Computed values

| Compound | Case | Method | Remark | Nuclear quadrupole coupling constant C_Q of ¹⁷O [MHz] |
|---|---|---|---|---|
| a-InGaZnO4 (cooling rate 3 K/ps) | O atom (bonded to 1 In, 1 Ga and 1 Zn; 1.74 Å from the defect) at interstitial H (charge -1; as a hydroxyl; nearest metals Ga at 2.4 Å, Zn at 2.5 Å, Zn at 2.6 Å, In at 2.7 Å and In at 2.8 Å) | HSE06 on r²SCAN geometries | such values missed their lab check; a learned potential made the glass; metals trap two of the electrons, and in HSE06 such forms are almost never as stable as charge +1; includes a lasting rearrangement of the glass; the sign means little, as η is near 1 | -4.13 |